{"compound": "SrNiCuSi", "space_group": "R3m, rhombohedral", "method": "rVV10", "heat of formation [eV atom⁻¹]": -0.37}
{"compound": "Cd3ZnO4", "space_group": "Pm, monoclinic", "method": "DFT (PBEsol)", "heat of formation [eV atom⁻¹]": -1.11}